DFT results

With DFT-PBEsol, we obtain for a neutral Sn vacancy defect in a sheet of BaSnF4 (24-atom supercell, referenced to the pure elements) (remark: doubtful) a formation energy of 3.33 eV. With SCAN, we obtain for a neutral interstitial H atom in ZrNCl [R-3m, No. 166] (24-atom supercell, referenced to the pure elements) (remark: doubtful: it includes the strain energy of another functional's geometry) a formation energy of 1.58 eV. Calculations on a neutral O vacancy defect (site 2 of 8) in SiO2 [P1, No. 1] (24-atom supercell, Si-rich conditions) with revPBE (remark: doubtful: it includes the strain energy of another functional's geometry) yield a formation energy of 1.26 eV. With PBE+D3(BJ), we obtain for a neutral Te-on-W antisite in WMoSe3Te [P3m1] (24-atom cell, from the pure elements) a formation energy of 4.71 eV. Calculations on a neutral Se vacancy defect (next to 1 Cd and 3 Zn) in Cd2ZnSe2Te [Cm, No. 8] (36-atom supercell, referenced to the pure elements) with DFT-PBEsol yield a formation energy of 2.77 eV. With DFT (LDA), we obtain for a neutral Zr vacancy defect in Zr3TiC4 [Pm-3m, No. 221] (32-atom supercell, referenced to the pure elements) (remark: doubtful: it includes the strain energy of another functional's geometry) a formation energy of 9.79 eV. With r²SCAN+D3(BJ)-ATM, we obtain for neutral Te on the Ti site in a sheet of TiSTe (biaxial strain ε∥ = +3%, cell size 36 atoms, pure-element references) (remark: doubtful: it includes the strain energy of another functional's geometry) a formation energy of 4.36 eV. Calculations on neutral In on the As site (site 1 of 4) in In6PAs4Sb [Pm, No. 6] (24-atom supercell, referenced to the pure elements) with DFT-PBE (remark: doubtful) yield a formation energy of 1.72 eV.